Calculated properties

compound	space group	case	functional	electron affinity (EA) [eV]	lab value
Mo2 S6 W1	-	Vac_S⁰ defect in a sheet, 36-atom simulation cell	rev-vdW-DF2	4.80	-
3R-WS2	R3m	sheet, 1 layer	LDA	4.03	-
ordered Sn0.25Ge0.75	R3m	(11-20)-oriented surface, 4.2 Å layer with hydrogen surface passivation	PBEsol	3.29	-
Ca1 Pb1 Te2	-	thin (11-20)-oriented layer, thickness ≈ 9 Å, indexed as {110} in the underlying cubic cell	HSE06@PBE	2.97	-
Mg1 O1	Fm-3m	(001)-oriented surface, t_film = 17.0 Å	PW91	1.65	Mg1 O1 (Fm-3m): electron affinity = 1 eV
ordered CdS0.5Se0.5	Pmn21	(100)-oriented surface, t_film = 4.2 Å	HSE06@PBE	3.41	-
ordered Na1.5Li1.5Sb	P3m1	(11-20)-oriented surface, t_film = 10.1 Å	PBE+D3	2.67	-
AlN	F-43m	(110) surface, 9.3 Å film	PBEsol	3.14	AlN (P63mc): electron affinity = 1.9 eV
ordered GeS0.5Te0.5	Cm	(010)-oriented surface, t_film = 8.1 Å	HSE03	3.92	-
Hf1 O2	-	thin (101)-oriented layer, slab thickness of about 9 Å	TPSS	2.35	-
Mo1 S2	-	2D sheet	PBEsol	4.18	-
Al1 In1 N5 Sc3	Imm2	(010)-oriented surface, t_film = 6.7 Å	r2SCAN	2.74	-
diamond-cubic Ge	Fd-3m	(001) surface, 11.5 Å film, hydrogen-capped	HSE06	3.52	-
lonsdaleite (C)	P63/mmc	(0001) surface, 10.4 Å film, hydrogen-capped	r2SCAN	0.41	-
Au2O3	Fdd2	(010) surface, 9.6 Å film	r2SCAN	6.31	-
Mg2 O3 Zn1	Immm	(001)-oriented surface, t_film = 4.5 Å	PBEsol	3.49	-